Simulation summary

formula  symmetry  functional  result
K₄BiPu₃S₈  R3̄m, rhombohedral  r2SCAN+rVV10  volume magnetization μ0M 0.41 T
CsTl₂ZnBr₅  I4/mcm, tetragonal  r2SCAN+rVV10  principal component of the electric field gradient at the cesium site -2.06 ×10²¹ V/m²; EFG asymmetry (Cs) 0.00; Cs NQCC (absolute value) 0.171 MHz; highest zero-field quadrupole resonance frequency of the Cs nuclei 0.037 MHz; principal component of the electric field gradient at the thallium site -8.33 ×10²¹ V/m²; EFG asymmetry (Tl) 0.33
CsUNb₂O₈  P3̄m1, trigonal  r2SCAN+U  Nb 4d orbital occupancy per atom 2.6; occupied Nb 4d band center relative to the valence band maximum -3.62 eV; O 2p orbital occupancy per atom 4.7; occupied O 2p band center relative to the valence band maximum -2.64 eV
La₂MnRh₂  Immm, orthorhombic  r²SCAN  N(EF) 0.72 per eV per atom
CuAsO2  P-1  r2SCAN+rVV10  hole effective mass mh* at 23° to the [110] axis 0.49 m0; hole effective mass mh* at 14° to the [101̄] axis 2.5 m0; hole effective mass mh* at 9° to the [11̄1] axis 22 m0
In2ZrF6  P-3m1  r2SCAN+rVV10  conduction-band effective mass 0.66 m0
La2Rh3PdSn4  P-4m2  r²SCAN  computed band-gap energy 0.0 eV
C₈H₂₀Br₂CoN₄O₄  P2₁/c, monoclinic  r2SCAN+rVV10  computed minimum direct band gap 1.69 eV